HISS gives an N dangling bond (backed by three Ga) near the interface of Al2SiO5 on GaN(0001) (1.1 Å into the GaN from interface 2, the N face, (000-1), of GaN against Al2SiO5, total charge +1, reaction: among the atoms of N-H + H on an anion, a step that breaks N-H, Al-O, O-H, O-Al, Al-O and Al-O and forms N-H, Al-O, O-Al, Al-O, O-Al and O-H) (remark: one path at one site in one model; an end point may not be fully relaxed; the path dips below its start; not checked against measurements) an energy of the initial state relative to the neutral dangling bond alone, H2 in the gas and a hole at the valence edge of GaN of -3.84 eV.
HSE06 hybrid DFT gives a dangling bond on an N atom bonded to two Si and one Ga, near Si3N4/polar-GaN interfaces (1.1 Å into the amorphous Si3N4 from interface 1, the Ga face, (0001), of GaN against Si3N4, total charge +1, reaction: N-H + H on an anion → bare N + H2) (remark: one path at one site in one model; not checked against measurements) an energy of the initial state relative to the neutral dangling bond alone, H2 in the gas and a hole at the valence edge of GaN of -3.51 eV.
HISS gives a near-interface N dangling bond back-bonded to three Ga for SiO2 on polar GaN faces (0.8 Å into the GaN from interface 2, the N face, (000-1), of GaN against SiO2, total charge +1, reaction: N-H + H on an anion → bare N + H2) (remark: one path at one site in one model; not checked against measurements) an energy of the initial state relative to the neutral dangling bond alone, H2 in the gas and a hole at the valence edge of GaN of -5.53 eV.